Simulation summary

Nb substituting for Ta in TaIrCoAl [P4mm] (1 in 8) was studied in TM (remark: doubtful: it includes the strain energy of another functional's geometry), where its ΔE_sub equals 0.07 eV.
Within PBEsol, Bi substituting for Ge in L12 Ni3Ge [Pm-3m] (1 in 8) is found to have a ΔE_sub of 2.17 eV.
Within r²SCAN, W substituting for Ta in Ta4CuTe4Se4 [I-4m2] (1 in 8) is found to have a ΔE_sub of 0.71 eV.
The P_O defect in anti-CdI2-type dititanium monoxide [P-3m1] (1 of 9 replaced) was studied in HSE06, where its ΔE_sub equals 4.83 eV.
Within rVV10, the Te_S defect (site 3 of 3) in WTa2S5Se [Cm] (1 of 20 replaced) is found to have a ΔE_sub of 1.50 eV.
Ta substituting for Bi in skippenite (Bi2Se2Te) [R-3m] (1 in 14) was studied in r2SCAN+rVV10, where its ΔE_sub equals 0.71 eV.
Within MACE-MPA-0 (machine-learned potential), the Hf_Mn defect in manganese aluminum (MnAl) [P4/mmm] (1 of 16 replaced) is found to have a ΔE_sub of 0.82 eV.
The Ge_Sn defect in SnSrTeO6 [P312] (1 of 6 replaced) was studied in HSE06 (remark: doubtful: it includes the strain energy of another functional's geometry), where its ΔE_sub equals -0.17 eV.
Ta substituting for Fe in hcp Fe [P63/mmc] (1 in 36) was studied in r2SCAN+rVV10 (remark: doubtful: it includes the strain energy of another functional's geometry), where its ΔE_sub equals -15.45 eV.
Within PBEsol, the As_N defect (site 2 of 2) in calcium silicon nitride (CaSiN2) [Pna2_1] (1 of 16 replaced) is found to have a ΔE_sub of 3.13 eV.
Ir substituting for Fe in L12 FePd3 [Pm-3m] (1 in 8) was studied in r²SCAN, where its ΔE_sub equals 1.34 eV.
The Sb_Sn defect (next to 3 S, 2 Se and 1 Te) in Sn4S3Se2Te3 [Cm] (1 of 8 replaced) was studied in MACE-MPA-0 (machine-learned potential), where its ΔE_sub equals 0.62 eV.
Within OFR2, the Na_Ca defect in BiCaBa2O6 [R-3] (1 of 4 replaced) (remark: doubtful: it includes the strain energy of another functional's geometry) is found to have a ΔE_sub of 5.03 eV.
The In_Sn defect (next to 3 S and 3 Se) in Sn2Hf2S5Se3 [P3m1] (1 of 6 replaced) was studied in vdW-DF-C09 (remark: doubtful: it includes the strain energy of another functional's geometry), where its ΔE_sub equals 0.37 eV.
Within r²SCAN, the Ge_Al defect in Al2Fe5Si [Fmmm] (1 of 8 replaced) (remark: doubtful: the cells may be in different spin or electronic states, so their differences needn't come from the stated change) is found to have a ΔE_sub of 0.15 eV.
Within r²SCAN, the Ga_B defect in Pd13B2 [P-1] (1 of 4 replaced) is found to have a ΔE_sub of 1.01 eV.
Within r²SCAN, Pd substituting for Ru (next to 8 Ru and 4 Ti) in TiTaRu6 [P4/mmm] (1 in 24) is found to have a ΔE_sub of -0.09 eV.
Within N12, the Bi_Se defect (6-fold site) in Cu4BaSe3 [Cmcm] (1 of 12 replaced) (remark: doubtful: it includes the strain energy of another functional's geometry) is found to have a ΔE_sub of 1.56 eV.
Within PBEsol, the P_O defect in C-type gadolinium sesquioxide (1 of 24 replaced) is found to have a ΔE_sub of 6.69 eV.
The Zr_Ti defect in Nb5Ta2Ti [I4/mmm] (1 of 4 replaced) was studied in PBEsol, where its ΔE_sub equals 0.20 eV.
The Pb_Sc defect in discandium carbide (Sc2C) [P-3m1] (1 of 18 replaced) was studied in rev-vdW-DF2 (remark: doubtful: it includes the strain energy of another functional's geometry), where its ΔE_sub equals 1.76 eV.
The Ca_Mn defect (5-fold site) in trimanganese dinitride (Mn3N2) [I4/mmm] (1 of 24 replaced) was studied in BEEF-vdW (remark: doubtful: it includes the strain energy of another functional's geometry), where its ΔE_sub equals -0.14 eV.
Within r2SCAN+rVV10, the Nb_Zr defect (site 1 of 2) in NiZrSi [Imm2] (1 of 8 replaced) (remark: doubtful: it includes the strain energy of another functional's geometry) is found to have a ΔE_sub of 0.67 eV.
The I_Se defect (next to 6 Ge) in Sn2Ge5Se2Te5 [Cm] (1 of 6 replaced) was studied in PET-OMat-S (machine-learned potential), where its ΔE_sub equals 0.43 eV.
The Zn_Cd defect in tetrapotassium cadmium hexachloride (K4CdCl6) [R-3c] (1 of 4 replaced) was studied in PBEsol, where its ΔE_sub equals 0.04 eV.
Pd substituting for Au in PtAuGa2 [P-3m1] (1 in 9) was studied in PET-OMAD-S (machine-learned potential), where its ΔE_sub equals -0.63 eV.
Within r2SCAN+SOC, the Pb_In defect (next to 2 Sb and 4 Se) in In2SbSe [P4/mmm] (1 of 16 replaced) (remark: doubtful: it includes the strain energy of another functional's geometry) is found to have a ΔE_sub of 0.18 eV.
Within r²SCAN, Y substituting for Hf in HfZr2Ru3 [P4/mmm] (1 in 4) is found to have a ΔE_sub of 1.06 eV.
Within r²SCAN, the S_N defect (site 3 of 6) in In7N6As [P1] (1 of 12 replaced) is found to have a ΔE_sub of -0.73 eV.
Ge substituting for Al (5-fold site) in BaZnAl3 [I4mm] (1 in 15) was studied in PET-OMat-S (machine-learned potential), where its ΔE_sub equals -0.47 eV.
Within PET-OMAD-S (machine-learned potential), the Au_Cu defect (next to 6 Ag and 6 Cu) in Cu7Ag2 [R-3] (1 of 28 replaced) is found to have a ΔE_sub of 0.00 eV.
The Li_Ga defect (3-fold site) in Ga3Mo [P4_2/mnm] (1 of 24 replaced) was studied in r2SCAN+D3(BJ)-ATM, where its ΔE_sub equals 1.12 eV.